Calculated properties

Task: estimate the r2SCAN+rVV10 result for a (110) superlattice of perovskite SrTiO3 and BaZrO3 (3 and 1 cation planes in turn, stress-free, space group Pmc21, pseudocubic axes a ≤ b) (remark: not checked against measurements; omits the quantum motion that keeps real SrTiO3 non-polar).
Answer: polar displacement parallel to a averaged over titanium sites 0.000 Å, mean polar displacement Δ_Ti along b 0.000 Å and site-averaged Ti polar displacement δc 0.163 Å

Task: estimate the GGA-PBEsol result for perovskite SrTiO3 with 3 Ba for Sr in 4 formula units (lowest arrangement found, (001) film clamped to the lattice of SrMoO3, space group Pm, pseudocubic axes a ≤ b) (remark: not checked against measurements; for one orientation of the dopants; omits the quantum motion that keeps real SrTiO3 non-polar; includes local shifts around the defects).
Answer: polar displacement parallel to a averaged over titanium sites 0.073 Å, mean polar displacement Δ_Ti along b 0.073 Å and site-averaged Ti polar displacement δc 0.111 Å

Q: What does r2SCAN+rVV10 give for the perovskite polymorph of CdTiO3 (stress-free, space group Pna21, pseudocubic axes a ≤ b ≤ c) (remark: not checked against measurements)?
A: The polar displacement parallel to a averaged over titanium sites is 0.000 Å, the mean polar displacement Δ_Ti along b is 0.000 Å and the site-averaged Ti polar displacement δc is 0.076 Å.

Q: What does LDA give for rutile-structured TiO2 ((110) film at +2% biaxial strain, space group Ima2, the ideal rutile cell's axes a ≤ b) (remark: not checked against measurements; functionals disagree on how polar it is; undoped rutile TiO2 comes out much too soft)?
A: The polar displacement parallel to a averaged over titanium sites is 0.000 Å, the mean polar displacement Δ_Ti along b is 0.000 Å and the site-averaged Ti polar displacement δc is 0.015 Å.

Q: What does LDA give for perovskite PbTiO3 ((001) film at 0% biaxial strain, space group Amm2, pseudocubic axes a ≤ b) (remark: not checked against measurements)?
A: The polar displacement parallel to a averaged over titanium sites is 0.152 Å, the mean polar displacement Δ_Ti along b is 0.152 Å and the site-averaged Ti polar displacement δc is 0.000 Å.

Q: What does LDA give for perovskite BaTiO3 with 1 Ti replaced by Al and 1 O by F in a supercell of 8 formula units (lowest-energy configuration found, zero stress, space group Cm, pseudocubic axes with a ≤ b ≤ c) (remark: not checked against measurements; includes local shifts around the defects)?
A: The polar displacement parallel to a averaged over titanium sites is 0.009 Å, the mean polar displacement Δ_Ti along b is 0.009 Å and the site-averaged Ti polar displacement δc is 0.128 Å.

Task: estimate the r2SCAN+rVV10 result for the anatase polymorph of TiO2 with 1 Zn and 2 Ta incorporated substitutionally at Ti sites for every 8 formula units (lowest in energy of the configurations sampled, Cm structure relaxed to zero stress, undistorted anatase axes a ≤ b) (remark: not checked against measurements; includes local shifts around the defects).
Answer: polar displacement parallel to a averaged over titanium sites 0.000 Å, mean polar displacement Δ_Ti along b 0.015 Å, site-averaged Ti polar displacement δc 0.023 Å and ionic polarization calculated from formal charges 2.1 μC/cm²

Task: estimate the r2SCAN+rVV10 result for perovskite CaTiO3 with 4 Ca replaced by La and 4 Ti by Ga in a supercell of 8 formula units (single SQS, zero stress, space group P1, pseudocubic axes with a ≤ b ≤ c) (remark: not checked against measurements; the perovskite cell's tilts and polarity may come from its cation order; includes local shifts around the defects).
Answer: polar displacement parallel to a averaged over titanium sites 0.008 Å, mean polar displacement Δ_Ti along b 0.025 Å and site-averaged Ti polar displacement δc 0.028 Å

Task: estimate the LDA result for anatase TiO2 co-doped with 1 Er substituting for Ti and 1 interstitial H per 8 formula units (minimum-energy configuration among those examined, symmetry P1, at zero applied stress, ideal anatase axes ordered a ≤ b) (remark: not checked against measurements; functionals disagree on whether it's polar; includes local shifts around the defects).
Answer: polar displacement parallel to a averaged over titanium sites 0.015 Å, mean polar displacement Δ_Ti along b 0.034 Å and site-averaged Ti polar displacement δc 0.039 Å

Task: estimate the r2SCAN+rVV10 result for rutile-type TiO2 with 1 La and 1 Ta substituted on the Ti sublattice per 8-formula-unit cell (energetically most favorable arrangement found, stress-free (P1), referred to the ideal rutile cell with a ≤ b) (remark: not checked against measurements; the rutile cell is partly reconstructed; undoped rutile TiO2 comes out much too soft; includes local shifts around the defects).
Answer: polar displacement parallel to a averaged over titanium sites 0.090 Å, mean polar displacement Δ_Ti along b 0.095 Å and site-averaged Ti polar displacement δc 0.045 Å

Q: What does r2SCAN+rVV10 give for a rutile cell of 8 TiO2 formula units in which silicon replaces 1 of the titanium atoms (commensurately strained (110) thin film on MoO2, film space group Cm, ideal rutile frame with b ≥ a) (remark: not checked against measurements; for one orientation of the dopants; undoped rutile TiO2 comes out much too soft; includes local shifts around the defects)?
A: The polar displacement parallel to a averaged over titanium sites is 0.024 Å, the mean polar displacement Δ_Ti along b is 0.024 Å and the site-averaged Ti polar displacement δc is 0.006 Å.

Task: estimate the r2SCAN+rVV10 result for a rutile cell of 16 TiO2 formula units with 2 Ti replaced with Al and 1 O atom removed (one SQS supercell relaxed to zero stress, Cm symmetry, parent rutile axes, a ≤ b) (remark: not checked against measurements; undoped rutile TiO2 comes out much too soft; includes local shifts around the defects).
Answer: polar displacement parallel to a averaged over titanium sites 0.002 Å, mean polar displacement Δ_Ti along b 0.002 Å and site-averaged Ti polar displacement δc 0.014 Å

Q: What does LDA give for anatase TiO2 with 1 Sn for Ti in 8 formula units ((101) film at -2% biaxial strain, space group Cm, the ideal anatase cell's axes) (remark: not checked against measurements; includes local shifts around the defects)?
A: The polar displacement parallel to a averaged over titanium sites is 0.015 Å, the mean polar displacement Δ_Ti along b is 0.000 Å, the site-averaged Ti polar displacement δc is 0.002 Å and the ionic polarization calculated from formal charges is 1.1 μC/cm².

Task: estimate the LDA result for the 8-formula-unit SrTiO3 perovskite supercell with 6 Ca substituted for Sr (one quasi-random supercell, stress: none, space group: P42mc, pseudocubic axes: a ≤ b ≤ c) (remark: not checked against measurements; the perovskite cell's tilts and polarity may come from its cation order; omits the quantum motion that keeps real SrTiO3 non-polar; includes local shifts around the defects).
Answer: polar displacement parallel to a averaged over titanium sites 0.000 Å, mean polar displacement Δ_Ti along b 0.000 Å and site-averaged Ti polar displacement δc 0.118 Å

Q: What does LDA give for Bi-doped anatase TiO2 with 2 Bi substituting for Ti and 1 oxygen vacancy per 12 formula units (minimum-energy configuration among those examined, symmetry P1, at zero applied stress, ideal anatase axes ordered a ≤ b) (remark: not checked against measurements; the anatase cell is partly reconstructed; includes local shifts around the defects)?
A: The polar displacement parallel to a averaged over titanium sites is 0.039 Å, the mean polar displacement Δ_Ti along b is 0.012 Å, the site-averaged Ti polar displacement δc is 0.004 Å and the ionic polarization calculated from formal charges is 13.9 μC/cm².

Task: estimate the GGA-PBEsol result for anatase TiO2 co-doped with 1 In substituting for Ti and 1 interstitial Li per 8 formula units (lowest in energy of the configurations sampled, Cm structure relaxed to zero stress, undistorted anatase axes a ≤ b) (remark: not checked against measurements; includes local shifts around the defects).
Answer: polar displacement parallel to a averaged over titanium sites 0.016 Å, mean polar displacement Δ_Ti along b 0.000 Å and site-averaged Ti polar displacement δc 0.009 Å